At the r2SCAN+rVV10 level, Ag2AlTe3 (#9) shows a C44 of 2.6 GPa, a C55 of 9.0 GPa, a C66 of 10.6 GPa, a C15 of 4.0 GPa, a C25 of -3.4 GPa and a C35 of -0.9 GPa. At the r2SCAN level, Cu4AgAu (#216) shows a C11 of 191 GPa, a C12 of 120 GPa and a C44 of 52.3 GPa. According to r2SCAN, CaMgPt (#62) has a C11 of 106 GPa, a C12 of 50.7 GPa, a C13 of 42.6 GPa, a C22 of 97.1 GPa, a C23 of 58.3 GPa and a C33 of 104 GPa. At the r2SCAN level, Sr5Mg4In (#123) shows a C11 of 31.3 GPa, a C12 of 17.6 GPa, a C13 of 18.2 GPa, a C33 of 30.4 GPa, a C44 of 23.8 GPa and a C66 of 21.5 GPa. According to r2SCAN, Sr6Bi2Al12O27 (#146) has a C15 of 0.4 GPa. According to r2SCAN, B19 WIr (Pmma) has a C44 of 161 GPa, a C55 of 172 GPa and a C66 of 194 GPa. At the r2SCAN+rVV10 level, C7H3Cl2NO4 (P-1) shows a C24 of 7.9 GPa, a C25 of 0.0 GPa, a C26 of 5.0 GPa, a C34 of 6.9 GPa, a C35 of -9.9 GPa and a C36 of -5.8 GPa. According to r2SCAN, YMg3Cu8 (R3m) has a C11 of 159 GPa, a C12 of 80.1 GPa, a C13 of 69.3 GPa, a C33 of 161 GPa, a C44 of 34.2 GPa and a C14 of -10.7 GPa. At the r2SCAN+U level, La2CuFeO6 (#14) shows a C11 of 296 GPa, a C12 of 125 GPa, a C13 of 133 GPa, a C22 of 243 GPa, a C23 of 90.5 GPa and a C33 of 270 GPa. According to r2SCAN+rVV10, Bi2Sn3S8 (#12) has a C46 of 7.0 GPa. At the r2SCAN level, Mg3Au4In7 (#12) shows a C46 of -4.0 GPa. According to r2SCAN, SrPuO4 (#12) has a C44 of 86.0 GPa, a C55 of 83.8 GPa, a C66 of 10.2 GPa, a C15 of -6.8 GPa, a C25 of 4.1 GPa and a C35 of -9.1 GPa. At the r2SCAN level, BiGeF7 (#4) shows a C46 of 1.2 GPa. According to r2SCAN, Ti3Cu2Au2 (#139) has a C11 of 204 GPa, a C12 of 140 GPa, a C13 of 120 GPa, a C33 of 249 GPa, a C44 of 89.0 GPa and a C66 of 121 GPa. According to r2SCAN+U, GaCrF6 (#148) has a C11 of 91.1 GPa, a C12 of -17.8 GPa, a C13 of 39.0 GPa, a C33 of 138 GPa, a C44 of 73.6 GPa and a C14 of -32.9 GPa. At the r2SCAN level, La2FeGe2 (#12) shows a C44 of 46.3 GPa, a C55 of 30.6 GPa, a C66 of 45.5 GPa, a C15 of -8.1 GPa, a C25 of 3.6 GPa and a C35 of 6.5 GPa. At the r2SCAN+rVV10 level, FePdSe4 (#12) shows a C46 of -6.3 GPa. According to r2SCAN, HfTaCr (Imma) has a C11 of 212 GPa, a C12 of 88.9 GPa, a C13 of 90.7 GPa, a C22 of 223 GPa, a C23 of 109 GPa and a C33 of 154 GPa. At the r2SCAN level, RhIrGe2 (#31) shows a C44 of 84.1 GPa, a C55 of 76.9 GPa and a C66 of 102 GPa. At the r2SCAN level, α-zinc metaphosphate shows a C46 of -9.1 GPa. At the r2SCAN level, YNiC2 (#38) shows a C11 of 222 GPa, a C12 of 68.6 GPa, a C13 of 79.6 GPa, a C22 of 400 GPa, a C23 of 160 GPa and a C33 of 339 GPa. At the r2SCAN level, CaRhIr2B2 (#65) shows a C11 of 415 GPa, a C12 of 148 GPa, a C13 of 131 GPa, a C22 of 392 GPa, a C23 of 122 GPa and a C33 of 478 GPa. According to r2SCAN, TiTa3C4 (#221) has a C11 of 710 GPa, a C12 of 130 GPa and a C44 of 202 GPa. According to r2SCAN+U, MnFeSiO4 (Pnma) has a C11 of 166 GPa, a C12 of 94.1 GPa, a C13 of 97.9 GPa, a C22 of 241 GPa, a C23 of 99.2 GPa and a C33 of 257 GPa.